Computed values

## orthorhombic WRuCoAl [Pmmm]
LDA results
total magnetic moment per atom: 0.35 μ_B/atom